DFT results

1. Ba4CaGd3Y4O15 in Pm: r2SCAN shear modulus 52 GPa, Young's modulus 135 GPa
2. V2Si2O7 in P-1: r²SCAN+U shear modulus 80 GPa, Young's modulus 209 GPa
3. Fe2NbSn in Fm-3m: PBEsol shear modulus 89 GPa, Young's modulus 231 GPa
4. Cr4BO8 in Pnma: r²SCAN+U shear modulus 127 GPa, Young's modulus 321 GPa
5. Cu2MgSiTeSe3 in Cm: r2SCAN shear modulus 25 GPa, Young's modulus 66 GPa
6. ScPdB in Cmcm: r2SCAN shear modulus 79 GPa, Young's modulus 203 GPa
7. Ga4As3N in P-43m: r2SCAN shear modulus 52 GPa, Young's modulus 131 GPa
8. BCN in P2/m: r2SCAN shear modulus 439 GPa, Young's modulus 965 GPa
9. Mn2Cu in Immm: r2SCAN shear modulus 63 GPa, Young's modulus 155 GPa
10. BaTi18N18 in P4/mmm: r2SCAN shear modulus 59 GPa, Young's modulus 158 GPa
11. Cr2Se2S in Pna21: r²SCAN+rVV10 shear modulus 57 GPa, Young's modulus 143 GPa
12. MnCo3GaAl in P3m1: r2SCAN shear modulus 110 GPa, Young's modulus 270 GPa